Formula & Symmetry & Method & Remark & Result \\
\hline
copper nickel manganese oxide (CuNiMnO$_4$) & Imma, No. 74 & HSE06 & without scattering by spins, k-mesh untested & lattice thermal conductivity along a at 300 K by the Boltzmann equation in HSE06 3.78 W/(m K); lattice thermal conductivity along b at 300 K by the Boltzmann equation in HSE06 8.74 W/(m K); lattice thermal conductivity along c at 300 K by the Boltzmann equation in HSE06 5.15 W/(m K); mean lattice thermal conductivity with one isotope of each element at 300 K by the Boltzmann equation in HSE06 5.92 W/(m K); lattice thermal conductivity in its best direction at 300 K by the Boltzmann equation in HSE06 8.74 W/(m K) \\
strontium copper oxide (SrCu$_2$O$_2$) & I4$_1$/amd, No. 141 & HSE06 & - & lattice thermal conductivity along a at 300 K by the Boltzmann equation in HSE06 2.21 W/(m K); lattice thermal conductivity along b at 300 K by the Boltzmann equation in HSE06 2.21 W/(m K); lattice thermal conductivity along c at 300 K by the Boltzmann equation in HSE06 2.44 W/(m K); free path beyond which half of the heat is carried at 300 K by the Boltzmann equation in HSE06 10.1 nm; mean lattice thermal conductivity with one isotope of each element at 300 K by the Boltzmann equation in HSE06 2.30 W/(m K); share of the heat-carrying phonons' scattering that is by four-phonon collisions at 300 K by the Boltzmann equation in HSE06 20.7 % \\
thallium titanium oxide (Tl$_2$TiO$_3$) & Pnma, No. 62 & HSE06 & - & lattice thermal conductivity along a at 300 K by the Boltzmann equation in HSE06 0.73 W/(m K); lattice thermal conductivity along b at 300 K by the Boltzmann equation in HSE06 1.47 W/(m K); lattice thermal conductivity along c at 300 K by the Boltzmann equation in HSE06 0.77 W/(m K); free path beyond which half of the heat is carried at 300 K by the Boltzmann equation in HSE06 2.6 nm; mean lattice thermal conductivity with one isotope of each element at 300 K by the Boltzmann equation in HSE06 0.99 W/(m K); share of the heat-carrying phonons' scattering that is by four-phonon collisions at 300 K by the Boltzmann equation in HSE06 22.0 % \\
PdSeO$_4$ & C2/c, No. 15 & HSE06 & - & lattice thermal conductivity along a at 300 K by the Boltzmann equation in HSE06 8.05 W/(m K); lattice thermal conductivity along b at 300 K by the Boltzmann equation in HSE06 3.47 W/(m K); lattice thermal conductivity along c at 300 K by the Boltzmann equation in HSE06 7.55 W/(m K); free path beyond which half of the heat is carried at 300 K by the Boltzmann equation in HSE06 41.8 nm; mean lattice thermal conductivity with one isotope of each element at 300 K by the Boltzmann equation in HSE06 6.31 W/(m K); share of the heat-carrying phonons' scattering that is by four-phonon collisions at 300 K by the Boltzmann equation in HSE06 35.4 % \\
CoTi$_2$O$_{10}$P$_2$ & P2$_1$/c, No. 14 & HSE06 & without scattering by spins & lattice thermal conductivity along a at 300 K by the Boltzmann equation in HSE06 5.14 W/(m K); lattice thermal conductivity along b at 300 K by the Boltzmann equation in HSE06 4.28 W/(m K); lattice thermal conductivity along c at 300 K by the Boltzmann equation in HSE06 4.08 W/(m K); mean lattice thermal conductivity with one isotope of each element at 300 K by the Boltzmann equation in HSE06 4.62 W/(m K); lattice thermal conductivity in its best direction at 300 K by the Boltzmann equation in HSE06 5.47 W/(m K) \\
scandium selenide (Sc$_2$Se$_3$) & Fddd, No. 70 & HSE06 & - & lattice thermal conductivity along a at 300 K by the Boltzmann equation in HSE06 4.06 W/(m K); lattice thermal conductivity along b at 300 K by the Boltzmann equation in HSE06 4.19 W/(m K); lattice thermal conductivity along c at 300 K by the Boltzmann equation in HSE06 3.82 W/(m K); free path beyond which half of the heat is carried at 300 K by the Boltzmann equation in HSE06 59.9 nm; mean lattice thermal conductivity with one isotope of each element at 300 K by the Boltzmann equation in HSE06 4.07 W/(m K); share of the heat-carrying phonons' scattering that is by four-phonon collisions at 300 K by the Boltzmann equation in HSE06 4.0 % \\
La$_3$WO$_9$B & P6$_3$, No. 173 & HSE06 & - & lattice thermal conductivity along a at 300 K by the Boltzmann equation in HSE06 1.69 W/(m K); lattice thermal conductivity along b at 300 K by the Boltzmann equation in HSE06 1.69 W/(m K); lattice thermal conductivity along c at 300 K by the Boltzmann equation in HSE06 1.98 W/(m K); free path beyond which half of the heat is carried at 300 K by the Boltzmann equation in HSE06 19.5 nm; mean lattice thermal conductivity with one isotope of each element at 300 K by the Boltzmann equation in HSE06 1.85 W/(m K); share of the heat-carrying phonons' scattering that is by four-phonon collisions at 300 K by the Boltzmann equation in HSE06 9.0 % \\
gallium aluminum phosphide (GaAl$_2$P$_3$) & Cc, No. 9 & HSE06 & - & lattice thermal conductivity along a at 300 K by the Boltzmann equation in HSE06 41.30 W/(m K); lattice thermal conductivity along b at 300 K by the Boltzmann equation in HSE06 36.27 W/(m K); lattice thermal conductivity along c at 300 K by the Boltzmann equation in HSE06 41.47 W/(m K); free path beyond which half of the heat is carried at 300 K by the Boltzmann equation in HSE06 440.7 nm; mean lattice thermal conductivity with one isotope of each element at 300 K by the Boltzmann equation in HSE06 40.80 W/(m K); share of the heat-carrying phonons' scattering that is by four-phonon collisions in HSE06 at 300 K 5.1 % \\
SrTb2O4 & Pnma & HSE06 & - & lattice thermal conductivity along a at 300 K by the Boltzmann equation in HSE06 2.29 W/(m K); lattice thermal conductivity along b at 300 K by the Boltzmann equation in HSE06 5.85 W/(m K); lattice thermal conductivity along c at 300 K by the Boltzmann equation in HSE06 2.18 W/(m K); free path beyond which half of the heat is carried at 300 K by the Boltzmann equation in HSE06 18.1 nm; mean lattice thermal conductivity with one isotope of each element at 300 K by the Boltzmann equation in HSE06 3.45 W/(m K); share of the heat-carrying phonons' scattering that is by four-phonon collisions at 300 K by the Boltzmann equation in HSE06 13.4 % \\
β-CrPO$_4$ & - & HSE06 & without scattering by spins & lattice thermal conductivity along a at 300 K by the Boltzmann equation in HSE06 36.46 W/(m K); lattice thermal conductivity along b at 300 K by the Boltzmann equation in HSE06 28.56 W/(m K); lattice thermal conductivity along c at 300 K by the Boltzmann equation in HSE06 27.22 W/(m K); mean lattice thermal conductivity with one isotope of each element at 300 K by the Boltzmann equation in HSE06 30.96 W/(m K); lattice thermal conductivity in its best direction at 300 K by the Boltzmann equation in HSE06 36.46 W/(m K) \\
BeZnGe$_2$N$_4$ & I$\bar{4}$, No. 82 & HSE06 & - & lattice thermal conductivity along a at 300 K by the Boltzmann equation in HSE06 48.50 W/(m K); lattice thermal conductivity along b at 300 K by the Boltzmann equation in HSE06 48.50 W/(m K); lattice thermal conductivity along c at 300 K by the Boltzmann equation in HSE06 59.18 W/(m K); free path beyond which half of the heat is carried at 300 K by the Boltzmann equation in HSE06 202.0 nm; mean lattice thermal conductivity with one isotope of each element at 300 K by the Boltzmann equation in HSE06 61.52 W/(m K); share of the heat-carrying phonons' scattering that is by four-phonon collisions at 300 K by the Boltzmann equation in HSE06 2.0 % \\
Ca$_3$BO$_3$P & P6$_3$/mmc, No. 194 & HSE06 & - & lattice thermal conductivity along a at 300 K by the Boltzmann equation in HSE06 2.89 W/(m K); lattice thermal conductivity along b at 300 K by the Boltzmann equation in HSE06 2.89 W/(m K); lattice thermal conductivity along c at 300 K by the Boltzmann equation in HSE06 3.37 W/(m K); free path beyond which half of the heat is carried at 300 K by the Boltzmann equation in HSE06 14.1 nm; mean lattice thermal conductivity with one isotope of each element at 300 K by the Boltzmann equation in HSE06 3.10 W/(m K); share of the heat-carrying phonons' scattering that is by four-phonon collisions at 300 K by the Boltzmann equation in HSE06 11.5 % \\
lanthanum zirconium oxide (La$_2$ZrO$_5$) & Pnma, No. 62 & HSE06 & - & lattice thermal conductivity along a at 300 K by the Boltzmann equation in HSE06 3.09 W/(m K); lattice thermal conductivity along b at 300 K by the Boltzmann equation in HSE06 4.08 W/(m K); lattice thermal conductivity along c at 300 K by the Boltzmann equation in HSE06 3.22 W/(m K); free path beyond which half of the heat is carried at 300 K by the Boltzmann equation in HSE06 18.4 nm; mean lattice thermal conductivity with one isotope of each element at 300 K by the Boltzmann equation in HSE06 3.48 W/(m K); share of the heat-carrying phonons' scattering that is by four-phonon collisions in HSE06 at 300 K 5.2 % \\
lithium calcium iron nitride (LiCa$_2$FeN$_2$) & P4$_2$/mnm, No. 136 & HSE06 & without scattering by spins & lattice thermal conductivity along a at 300 K by the Boltzmann equation in HSE06 8.71 W/(m K); lattice thermal conductivity along b at 300 K by the Boltzmann equation in HSE06 8.71 W/(m K); lattice thermal conductivity along c at 300 K by the Boltzmann equation in HSE06 7.03 W/(m K); mean lattice thermal conductivity with one isotope of each element at 300 K by the Boltzmann equation in HSE06 8.35 W/(m K); lattice thermal conductivity in its best direction at 300 K by the Boltzmann equation in HSE06 8.71 W/(m K) \\
potassium iron oxide (K$_2$Fe$_4$O$_7$) & P$\bar{3}$1m, No. 162 & HSE06 & without scattering by spins & lattice thermal conductivity along a at 300 K by the Boltzmann equation in HSE06 3.86 W/(m K); lattice thermal conductivity along b at 300 K by the Boltzmann equation in HSE06 3.86 W/(m K); lattice thermal conductivity along c at 300 K by the Boltzmann equation in HSE06 2.98 W/(m K); mean lattice thermal conductivity with one isotope of each element at 300 K by the Boltzmann equation in HSE06 3.58 W/(m K); lattice thermal conductivity in its best direction at 300 K by the Boltzmann equation in HSE06 3.86 W/(m K) \\
ZnSrAsF & P4/nmm, No. 129 & HSE06 & - & lattice thermal conductivity along a at 300 K by the Boltzmann equation in HSE06 4.47 W/(m K); lattice thermal conductivity along b at 300 K by the Boltzmann equation in HSE06 4.47 W/(m K); lattice thermal conductivity along c at 300 K by the Boltzmann equation in HSE06 2.67 W/(m K); free path beyond which half of the heat is carried at 300 K by the Boltzmann equation in HSE06 19.4 nm; mean lattice thermal conductivity with one isotope of each element at 300 K by the Boltzmann equation in HSE06 3.89 W/(m K); share of the heat-carrying phonons' scattering that is by four-phonon collisions at 300 K by the Boltzmann equation in HSE06 7.4 % \\